Li₃SrAlTe₄ in #215
functional: PBE
enthalpy of formation: -0.80 eV per atom

ZrHf₂Nb₂N₅ in #44
functional: r2SCAN
remark: doubtful: it includes the strain energy of another functional's geometry
enthalpy of formation: -1.59 eV per atom

InGaSn2O6 in R3
functional: SevenNet-0 (machine-learned potential)
enthalpy of formation: -1.49 eV per atom

WReSSe₃ in #156
functional: PBE+D3(BJ)
enthalpy of formation: -0.39 eV per atom

HfRuN2 in P-6m2
functional: PBEsol
enthalpy of formation: -0.34 eV per atom

CuInCr2Se6 in R3
functional: PBE
remark: doubtful: it includes the strain energy of another functional's geometry
enthalpy of formation: -0.34 eV per atom

LiCrTe₂ in #164
functional: PBEsol
enthalpy of formation: -0.48 eV per atom

CdTl₂SnSb₄ in #8
functional: PBEsol
enthalpy of formation: 0.10 eV per atom

ScCrH₂ in #47
functional: PBE
remark: doubtful: it includes the strain energy of another functional's geometry
enthalpy of formation: -0.10 eV per atom

PbSiAs2 in R3m
functional: LDA
enthalpy of formation: 0.12 eV per atom

PbSi₃C₄ in #160
functional: PBEsol
enthalpy of formation: 1.05 eV per atom

GeSc₂Te₄ in #119
functional: PBE
enthalpy of formation: -0.82 eV per atom

rhombohedral GaLaO3 in R-3c
functional: PBE
enthalpy of formation: -2.64 eV per atom

ZrTiN₂ in #123
functional: PBE
enthalpy of formation: -1.68 eV per atom

orthorhombic NiGe
functional: LDA
remark: doubtful: it includes the strain energy of another functional's geometry
enthalpy of formation: -0.38 eV per atom

Sn₃Pb₅Si₄ in #156
functional: PET-MAD-S 1.6 (machine-learned potential)
remark: doubtful: it relaxed to a cell whose proportions differ from the given one's by over 8%
enthalpy of formation: 0.33 eV per atom